Calculations on diffusion of the Ti vacancy along the Σ11 (113)[1-10] symmetric tilt grain boundary in rock-salt TiN with r²SCAN (remark: not checked against measurements; not relaxed in its magnetic state) yield a defect formation energy at the boundary minus that of the same defect in bulk TiN of -0.40 eV.